orthorhombic GaTiV2 (Ama2, No. 40) by r²SCAN → ρλ figure of merit along the worst transport axis 28.2 ×10⁻¹⁶ Ω m²
K3Nb2AsSe11 (Cc) by r²SCAN+rVV10 → electric field gradient Vzz at As -16.9 ×10²¹ V/m², EFG asymmetry (As) 0.56, magnitude of CQ(As) 127 MHz, highest-frequency As NQR line 66.8 MHz